Simulation summary

1. Ta4WZrC6 in P3m1, #156: r2SCAN+rVV10 (remark: doubtful: it includes the strain energy of another functional's geometry) ΔEf -0.64 eV per atom
2. AgSbS2 (silver antimony sulfide) in R-3m, #166: SCAN (remark: doubtful: it includes the strain energy of another functional's geometry) ΔEf -0.19 eV per atom; vs measured: AgSbS2 (phase not stated): formation enthalpy = -103 kJ/mol, or -0.267 eV/atom (298 K, EMF)
3. CaAsTe3 in R-3: PBE+D3(BJ) ΔEf -0.51 eV per atom
4. ZrTaSi2 in Pmmm, #47: PET-MAD-S 1.6 (machine-learned potential) ΔEf -0.33 eV per atom